cation–anion co-doped tetragonal ZrO2 (P42/nmc) with La on 6.25% of cation sites and H on 3.12% of anion sites, stress-free, Zr30La2O62H2 SQS supercell, one configuration | r2SCAN+rVV10 (remark: this method missed its lab check) | energy above the polar orthorhombic phase (Pca2_1): 24.3 meV per formula unit
Hf0.5Zr0.5O2, tetragonal, S.G. P42/nmc, cation sites 6.25% Ga and 6.25% P, stress-free, Hf14Zr14Ga2P2O64 SQS supercell, one configuration | DFT (LDA) (remark: the same calculation in r2SCAN+rVV10 missed its lab check; the tetragonal cell is distorted, and is tetragonal only on average) | energy above the polar orthorhombic phase (Pca2_1): -92.6 meV per formula unit
tetragonal (P42/nmc) ZrO2 with La on 6.25% of the cation sites and Mo on 3.12% of the cation sites, stress-free, one quasi-random Zr29La2MoO64 cell | r2SCAN+rVV10 (remark: this method missed its lab check) | energy above the polar orthorhombic phase (Pca2_1): -7.6 meV per formula unit
vacancy-compensated Al-doped Hf0.75Zr0.25O2 in the antipolar Pbca structure, 6.25% Al on cation sites, 1.56% V_O on O sites, stress-free, Hf23Zr7Al2O63 SQS supercell, one configuration | r2SCAN+rVV10 (remark: not checked against measurements) | energy above the polar orthorhombic phase (Pca2_1): -3.3 meV per formula unit
Hf0.5Zr0.5O2, tetragonal, S.G. P42/nmc, cation sites 12.5% La and 6.25% Mo, stress-free, Hf13Zr13La4Mo2O64 SQS supercell, one configuration | HSE06 on r2SCAN+rVV10 geometries (remark: the same calculation in r2SCAN+rVV10 missed its lab check; the tetragonal cell is distorted, and is tetragonal only on average) | energy above the polar orthorhombic phase (Pca2_1): -28.6 meV per formula unit
germanium-doped Hf0.75Zr0.25O2, antipolar orthorhombic phase (Pbca), dopant concentration 3.12% of cation sites, stress-free, Hf23Zr8GeO64 SQS supercell, one configuration | DFT-PBEsol (remark: not checked against measurements) | energy above the polar orthorhombic phase (Pca2_1): -4.7 meV per formula unit
tetragonal phase of Hf0.5Zr0.5O2 (space group P42/nmc) with N and F substituted on 1.56% and 1.56% of the anion sites, respectively, stress-free, Hf16Zr16O62NF SQS supercell, one configuration | DFT-r2SCAN (remark: the same calculation in r2SCAN+rVV10 missed its lab check; the tetragonal cell has distorted in this method) | energy above the polar orthorhombic phase (Pca2_1): 52.8 meV per formula unit
vacancy-compensated Na-doped ZrO2 in the antipolar Pbca structure, 6.25% Na on cation sites, 4.69% V_O on O sites, stress-free, Zr30Na2O61 SQS supercell, one configuration | DFT-PBEsol (remark: not checked against measurements) | energy above the polar orthorhombic phase (Pca2_1): -21.5 meV per formula unit
monoclinic P21/c HfO2 co-doped with Ba (3.12%) and Ta (6.25%) on the cation sublattice, stress-free, Hf29Ta2BaO64 SQS supercell, one configuration | r2SCAN+rVV10 (remark: not checked against measurements) | energy above the polar orthorhombic phase (Pca2_1): -35.8 meV per formula unit
Hf0.5Zr0.5O2 + 3.12 at.% Ca + 3.12 at.% W (cation basis), orthorhombic Pbca, antipolar, stress-free, Hf15Zr15CaWO64 SQS supercell, one configuration | DFT-PBEsol (remark: not checked against measurements) | energy above the polar orthorhombic phase (Pca2_1): -14.5 meV per formula unit
tetragonal (P42/nmc) Hf0.5Zr0.5O2 with Al on 6.25% of the cation sites, Gd on 6.25% of the cation sites and compensating vacancies on 3.12% of the O sites, stress-free, one quasi-random Hf14Zr14Al2Gd2O62 cell | DFT (LDA) (remark: the same calculation in r2SCAN+rVV10 missed its lab check; the tetragonal cell is distorted, and is tetragonal only on average) | energy above the polar orthorhombic phase (Pca2_1): -60.3 meV per formula unit
nonpolar orthorhombic Pbcn polymorph of Hf0.5Zr0.5O2 at cation fractions of 3.12% Ca and 6.25% Ta, stress-free, Zr15Hf14Ta2CaO64 SQS supercell, one configuration | r2SCAN+rVV10 (remark: not checked against measurements) | energy above the polar orthorhombic phase (Pca2_1): 82.6 meV per formula unit